| Compound | Space group | Case | Method | Remark | Result |
|---|---|---|---|---|---|
| SrLaIr2Ge4 | Amm2 | (010) surface, 6.6 Å film | DFT-HSE06 | - | mean density of states in a window of roughly ±0.2 eV centred on E_F 0.517 states/eV per atom |
| Zr2Zn3 | P4/mbm | (1 0 0) face, 6.5 Å film | DFT-HSE06 | - | mean density of states in a window of roughly ±0.2 eV centred on E_F 0.370 states/eV per atom |
| TiW8 | I4/mmm | (1 1 0) face, 13.4 Å film | DFT-r2SCAN | - | mean density of states in a window of roughly ±0.2 eV centred on E_F 0.440 states/eV per atom |
| Sc4Zr5 | I4/mmm | (110) surface, 20.2 Å film | DFT (LDA) | - | mean density of states in a window of roughly ±0.2 eV centred on E_F 1.535 states/eV per atom |
| PdNiCu4 | P4/mmm | (1 0 1) face, 10.2 Å film | DFT-PBEsol | - | mean density of states in a window of roughly ±0.2 eV centred on E_F 0.615 states/eV per atom |
| Pd5Ag4Zn | P4/mmm | (1 1 0) face, 4.0 Å film | HSE12 | - | mean density of states in a window of roughly ±0.2 eV centred on E_F 0.182 states/eV per atom |
| Ir2ZnGa | P4/mmm | - | HISS | - | mean density of states in a window of roughly ±0.2 eV centred on E_F 0.171 states/eV per atom; ⟨v_F⟩ 12.30 10⁵ m/s |
| Y6Zn5Al | Cmmm | (0 1 0) face, 22.5 Å film | DFT-HSE06 | - | mean density of states in a window of roughly ±0.2 eV centred on E_F 0.667 states/eV per atom |
| Ca4AlSn3 | I4/mcm | (101) surface, 5.3 Å film | DFT-r2SCAN | - | mean density of states in a window of roughly ±0.2 eV centred on E_F 0.628 states/eV per atom |
| CaSc4Pd5 | P4/mmm | (1 1 0) face, 4.7 Å film | DFT-PBEsol | - | mean density of states in a window of roughly ±0.2 eV centred on E_F 0.697 states/eV per atom |
| MnZn2N3 | Cmc21 | (1 1 0) face, 9.4 Å film | WC | not the ground state | mean density of states in a window of roughly ±0.2 eV centred on E_F 0.320 states/eV per atom; spin polarization near the Fermi level 45.78 %; maximum local spin moment 2.049 μB |
| NaTiS2 | - | thin (11-20)-oriented layer, about 10 Å thick, with K for the outermost Na | DFT-HSE06 | - | mean density of states in a window of roughly ±0.2 eV centred on E_F 0.232 states/eV per atom |